Simulation summary

- beta-silicon nitride, complex formed by a carbon-on-silicon substitution and a carbon-on-silicon substitution, total magnetic moment 1 μB for q = -1 and 0 μB for q = -2, metastable configuration at q = -2: DD-r2SCAN + one-dimensional multiphonon theory with HSE06 coupling (remark: one charge is never the lowest (negative U); depends on where the coupling is taken; such values missed their lab check badly, and real capture can be far faster) direct multiphonon capture cross-section at 300 K (electron capture at charge -1) 2.9e-19 cm²